Computed values

Crystal	Space group	Theory	Shortest interatomic distance involving W [Å]
WMo	P21/m	r²SCAN	2.733